The (001) surface of NbSc4N5 [I4/m] was studied in r²SCAN, where its work function equals 2.33 eV.
The (01-18) surface of SnScO2 [R-3m] was studied in r²SCAN, where its work function equals 3.85 eV.